Na3In2CoO6(0 1 0) surface [C2/m], 14.1 Å slab / HSE06 hybrid DFT / VBM depth below vacuum: 5.63 eV
BiSbSeTe2 [C2/m], two-dimensional structure, 2 ML / r2SCAN+D3(BJ)-ATM / VBM depth below vacuum: 5.03 eV
AlN(1 1 0) surface [F-43m], 9.3 Å slab / HSE06@PBE / VBM depth below vacuum: 6.64 eV; vs experimental value: AlN (P63mc): ionisation energy 9.5 eV (air-exposed epitaxial film, unchanged after sputter and anneal, synchrotron ARUPS)
ScN, (001) film, about 11 Å thick, with Al for the outermost Sc / revPBE / VBM depth below vacuum: 5.23 eV